Calculated properties

formula	symmetry	system	functional	remark	result
Al3Ga2P3As2	R3m	-	DFT (LDA)	-	average volume per atom 20.8 Å3/atom
Nb₈CN₇	#12	uniaxial strain ∥ [100]: +1%	DFT-r2SCAN	-	distance from niobium to the furthest atom in its first coordination sphere 2.229 Å; mean lateral strain ε_lat -0.249 %
TaVMoSi₆	#3	-	MS2	-	density of electronic states g(E) within roughly 0.2 eV on either side of the Fermi level 0.375 states/eV per atom
Pd4GeSi	P-6m2	-	RPBE	doubtful: it includes the strain energy of another functional's geometry	formation enthalpy -0.41 eV per atom
ZnZrSb₂	#160	-	DFT-PBE	-	average volume per atom 32.4 Å3/atom
Hf3Ni2Si3	Cmcm	+1.5% biaxial strain in the (001) plane, other dimensions held	optB88-vdW	-	density of electronic states g(E) within roughly 0.4 eV on either side of the Fermi level 0.475 states/eV per atom
Cr3MnSe4	P2/m	-	DFT-PBEsol	-	net magnetization 0.09 Bohr magnetons per atom
Cs₂PbGeI₆	#225	+3% equibiaxial strain in (001)	r2SCAN+rVV10	-	average volume per atom 47.1 Å3/atom